Calculated properties

Compound	Symmetry	System	Method	Result
NbMoW5	Cm	+3% biaxial strain in the (001) plane, other dimensions held	r²SCAN	avg. NN distance rNN 2.734 Å; shortest Nb–neighbor distance in the first coordination shell 2.772 Å; largest Nb–ligand distance in the first coordination shell 2.843 Å
tetragonal MgTa2O6	P4_2/mnm	(001) plane strained biaxially by -4.5%, remaining dimensions unchanged	HSE06	avg. NN distance rNN 1.932 Å; shortest O–neighbor distance in the first coordination shell 1.924 Å; largest O–ligand distance in the first coordination shell 2.027 Å
orthorhombic Mg2PN3	Cmc2_1	(100) plane strained biaxially by +2.4%, remaining dimensions unchanged	HSE06	avg. NN distance rNN 1.790 Å; shortest N–neighbor distance in the first coordination shell 1.621 Å; largest N–ligand distance in the first coordination shell 1.707 Å
orthorhombic CdMnOS	Pmmn	up-up-down-down spin configuration	PBEsol	avg. NN distance rNN 2.293 Å
tetragonal Nb5Se2	I4/mmm	at the lattice parameters of Nb5Te2	r2SCAN+D3(BJ)	avg. NN distance rNN 2.762 Å; ⟨dNN⟩ (Se site, 9-fold coordination) 3.042 Å
rhombohedral Ba2BiBr	R-3m	at the lattice parameters of Ba2BiI	HSE06	avg. NN distance rNN 3.562 Å; ⟨dNN⟩ (Br site, 6-fold coordination) 3.744 Å
scheelite CaWO4	-	shear strain of +4.5% between the [110] and [001] directions	r²SCAN	avg. NN distance rNN 1.898 Å; shortest O–neighbor distance in the first coordination shell 1.796 Å; largest O–ligand distance in the first coordination shell 1.802 Å
trigonal MoZrSeTe3	P3m1	shear strain of +0.75% between the [11-20] and [0001] directions	r2SCAN+rVV10	avg. NN distance rNN 2.745 Å; shortest Se–neighbor distance in the first coordination shell 2.660 Å; largest Se–ligand distance in the first coordination shell 2.669 Å